When a neutral In vacancy defect in ordered In₀.₅Al₀.₅As₀.₅Sb₀.₅ (Pmn2₁, no. 31) (32-site supercell) is calculated with PBEsol (remark: doubtful), the total magnetic moment per cell is 0.179 Bohr magnetons and the maximum local spin moment is 0.047 Bohr magnetons. When neutral interstitial O in La₂Pd₃AuAs₄ (P-4m2, no. 115) (30-site supercell) is calculated with r²SCAN, the largest host-atom relaxation distance is 0.744 Å. When the (110) face of Ti₂Al₃ (P4/m, no. 83) (17.7 Å thick) is calculated with HSEsol, the workfunction is 3.75 eV. We ran SevenNet-l3i5 (machine-learned potential) on TiTaCN (R3m, no. 160) and found that its mean atomic volume is 10.5 A^3/atom. When the (010) face of AuCuNi₃Sn₂ (Cm, no. 8) (7.8 Å thick) is calculated with PET-OMat-S (machine-learned potential), the surface energy is 1.06 J m⁻². When Bi substituting for Zn in Cu2ZnSiS4 (Pmn21) (1 in 4) is calculated with r²SCAN, the a-axis length is 7.506 Å, the unit-cell edge length b is 6.409 Å, the c-axis lattice parameter is 6.186 Å, the doped-site bond distance d_avg, averaged over the 4 nearest neighbours is 2.806 Å and the ΔV_atom/V_atom is 3.817 %. We ran r2SCAN+rVV10 on ordered TaW₀.₅Mo₂.₅N₄ (P3m1, no. 156) and found that its near-Fermi-level density of states (DOS, window half-width ≈ 0.4 eV) is 0.344 states/eV per atom. When Hf substituting for In in InTe (Fm-3m) (1 in 16) is calculated with r²SCAN, the a-axis length is 6.251 Å, the doped-site bond distance d_avg, averaged over the 6 nearest neighbours is 2.914 Å and the ΔV_atom/V_atom is 1.013 %. We ran r²SCAN on Zn substituting for Li in RbLiCrO4 (P63) (1 in 6) and found that its a-axis length is 5.376 Å, its c-axis lattice parameter is 9.209 Å, its doped-site bond distance d_avg, averaged over the 4 nearest neighbours is 1.926 Å and its ΔV_atom/V_atom is 0.647 %. We ran r2SCAN+SOC on C substituting for N (next to 1 Mo and 5 Ta) in Ta3MoN4 (P2/m) (1 in 16) and found that its near-Fermi-level density of states (DOS, window half-width ≈ 0.4 eV) is 0.320 states/eV per atom. When the (110) surface of NiAu2Sn4 (C2/m) (7.7 Å film) is calculated with PBEsol, the surface energy is 0.83 J m⁻². When a (001)-oriented slab of ZrTi₃Nb₃ (with a thickness of about 15 Å, orientation given in the ordered crystal's own axes) is calculated with HSE06, the near-Fermi-level density of states (DOS, window half-width ≈ 0.2 eV) is 1.016 states/eV per atom. When Sc₃AlO₆ (R-3, no. 148) is calculated with PBEsol, the theoretical width of the largest electronic gap close to E_F is 4.455 eV and the theoretical energy separation between the highest filled and lowest empty states is 4.455 eV. We ran r²SCAN on MnFe₂Ni (R-3m, no. 166) (remark: doubtful) and found that its G_VRH is 61.18 GPa, its E_VRH is 161.7 GPa, its c11 is 270.4 GPa, its c12 is 102.5 GPa, its c13 is 71.53 GPa and its c33 is 331.0 GPa. We ran SOGGA on the (110) face of Ta₃W₄Cr (P4/mmm, no. 123) (11.1 Å thick) and found that its near-Fermi-level density of states (DOS, window half-width ≈ 0.2 eV) is 0.723 states/eV per atom. We ran PBEsol on Ag₂CuInS₄ (I-4, no. 82) and found that its mean atomic volume is 21.3 A^3/atom. When Ba₄Pd₄LiAg₃Zn₄ (R3m, no. 160) is calculated with HSE06, the formation energy is -0.47 eV/atom. When a neutral Si vacancy defect (site 3 of 4) in Si₄C (C2/m, no. 12) (Si-rich limit, 30-atom supercell) is calculated with HSE06 (remark: doubtful: it includes the strain energy of another functional's geometry), the E_form is 1.71 eV. When La3Ag2NiSn3 (P-62m) is calculated with PBEsol+DMFT, the largest persistent d-electron local moment in the paramagnet is 0.070 Bohr magnetons, the largest unscreened (instantaneous) d-shell local moment is 1.001 Bohr magnetons and the ratio of the quasiparticle effective mass to the band mass is 1.059. When Cl-site Br (next to 5 Ag and 1 Na) in NaAg₂Cl₃ (I4/mmm, no. 139) (1-in-15 replacement) is calculated with SCAN (remark: doubtful: it includes the strain energy of another functional's geometry), the substitutional energy is 0.25 eV. When N-site C (7-fold site) in Li₄Sr₃Si₂N₆ (C2/m, no. 12) (1-in-18 replacement) is calculated with LDA, the total magnetic moment per cell is 1 Bohr magnetons and the maximum local spin moment is 0.289 Bohr magnetons. We ran LDA on Al-site W in chalcopyrite silver aluminum sulfide (1-in-10 replacement) (remark: doubtful: it includes the strain energy of another functional's geometry) and found that its substitutional energy is 4.57 eV. When InGeS3 (P-31m) is calculated with HSE06+D3, the mean atomic volume is 22.9 A^3/atom. When Sc-site Ta (next to 2 In, 2 Mg and 8 Sc) in MgSc₆In (P4/mmm, no. 123) (1-in-24 replacement) is calculated with r²SCAN, the a-axis length is 4.522 Å, the c-axis lattice parameter is 9.124 Å, the doped-site bond distance d_avg, averaged over the 12 nearest neighbours is 3.117 Å and the ΔV_atom/V_atom is -1.455 %.